| Crystal | Symmetry | Case | Functional | m_Co at the TS [μB] | Transition-state relaxation volume [Å^3] | d_min(Co-Si) at the TS [Å] | d_min(Co-Nb) at the TS [Å] |
|---|---|---|---|---|---|---|---|
| NbSi2 (niobium disilicide) | P6_222, #180 | Co diffusing interstitially | DFT (r2SCAN) | 1.03 | 14.3 | 2.09 | 2.46 |